First-principles data

| Crystal | Space group | System | Theory | Remark | Result |
|---|---|---|---|---|---|
| Ba2 Ir1 Zn1 | #160 | - | r²SCAN+rVV10 | - | calculated monolayer band gap 0.00 eV |
| (001)-oriented C4 Mo1 Ti4 surface | #87 | C4 Mo1 Ti4-terminated, with C4 Mo1 Ti4 beneath | r²SCAN | - | vacuum work function 3.99 eV |
| m-Nb12O29 | - | - | r²SCAN | - | Nb–O nearest-neighbor distance 1.75 Å |
| Mg5TeSe4 | I-4m2 | (001) surface, ending in half a plane of Mg over Te, from the bulk band edges | HSE06 | - | ionization energy 5.41 eV |
| In1 Sb1 Se1 | #8 | - | r²SCAN+rVV10 | - | layer-to-layer distance in the crystal 6.65 Å; min. interlayer contact length 3.50 Å |
| CuHg2AlS4 | I-4 | Al on Cu's site, in the growth that favours it most | r²SCAN with HSE06 band edges | further charges may be stable | formation energy (E_F = E_g/2) 0.10 eV |
| N4 Ta2 Y1 | #63 | - | r²SCAN | - | enthalpy of formation -1.57 eV atom⁻¹ |
| Sr3Te2S | I4/mmm | F on S's site | r²SCAN+rVV10 with HSE06 band edges | further charges may be stable | ε(+/0) − E_v 2.21 eV; donor ionization energy (+/0) 0.29 eV |
| cubic gallium arsenide | - | indium dopant on a gallium site neighboring a nitrogen dopant on an arsenic site | HSE06 | - | net magnetic moment of the defect with charge 0 0 Bohr magnetons |
| Ca1 Ga4 | #12 | copper dissolved at low concentration | r²SCAN | it replaces Ga; with a chemical potential of -0.17 eV for the replaced atom | E_sol relative to the pure solute element -0.33 eV |
| Zn4V2O9 | P21 | Mo on V's site, site 2a at 0.04 0.7 0.56 | HSE06 | further charges may be stable | ε(+/0) − E_v 3.29 eV; donor ionization energy (+/0) 0.71 eV |
| Ba2 F2 O9 Ti4 | #12 | antisite oxygen on the fluorine sublattice, at the chemical potential limit most favorable to the defect | r²SCAN with HSE06 band edges | further charges may be stable | ΔE_f(q = 0) with the Fermi energy at the VBM 1.93 eV; ΔE_f(q = -1) with the Fermi energy at the VBM 3.19 eV |
| L1₂-ordered Pt3Ag | - | manganese dissolved at low concentration | r²SCAN | it replaces Ag; with a chemical potential of -0.16 eV for the replaced atom | E_sol relative to the pure solute element -2.21 eV |
| (10-14)-oriented Ca1 Hf1 In2 O6 surface | #146 | O-terminated, with 2 O beneath, from the bulk band edges | r²SCAN | - | EA 3.91 eV |
| Cd1 Mg1 Te2 | #26 | pair of Cd_Mg and Mg_Cd antisite defects, charge: 0 | r²SCAN+rVV10 | - | swap energy ΔE_swap for two nearby atoms 0.00 eV |
| (100)-oriented CuAu-I GaAlAs2 surface | - | AlAs-terminated, with GaAs beneath, from the bulk band edges | r²SCAN | - | ionization energy 5.30 eV |